## trigonal MgO2H2(0001) with a cubic Pt(111) overlayer
r²SCAN+rVV10 results
shortest interfacial contact distance: 2.28 angstrom
interfacial dipole: 1.30 eV

## InSe(0001) [P63/mmc] with a hexagonal MoS2(0001) overlayer
r²SCAN+rVV10 with HSE06 band edges results
band offset VBM(MoS2) − VBM(InSe): 0.172 eV
band offset CBM(MoS2) − CBM(InSe): 0.497 eV

## tetragonal InPS4(100) with a hexagonal InN(11-20) overlayer
r²SCAN+rVV10 results
separation work: 0.565 J/m^2
shortest interfacial contact distance: 1.71 angstrom
interfacial dipole: -0.915 eV

## cubic Ge(100) with a hexagonal LaZn5(10-10) overlayer, lattice match 2
r²SCAN+rVV10 results
shortest interfacial contact distance: 2.40 angstrom
interfacial dipole: -0.643 eV

## Pm-3m Ni3Si(100) on Fm-3m MgS(100)
r²SCAN+rVV10 results
remark: this method failed a lab check: work of separation
separation work: 1.75 J/m^2

## cubic Pt(110)/tetragonal SnF4(001), lattice match 2
r²SCAN+rVV10 with HSE06 band edges results
remark: this method failed a lab check: a barrier's change between two metals on one substrate
E_c − E_F at the interface: 0.0788 eV
E_F − E_v at the interface: 5.46 eV

## tetragonal Ca4As2O(103) with a monoclinic Lu2Si2O7(010) overlayer
r²SCAN+rVV10 with HSE06 band edges results
band offset VBM(Lu2Si2O7) − VBM(Ca4As2O): -3.51 eV
band offset CBM(Lu2Si2O7) − CBM(Ca4As2O): 1.35 eV

## cubic HfN(100) with a cubic TiTc(100) overlayer
r²SCAN+rVV10 results
separation work: 6.13 J/m^2
shortest interfacial contact distance: 2.14 angstrom
ΔΦ (TiTc relative to HfN): 1.87 eV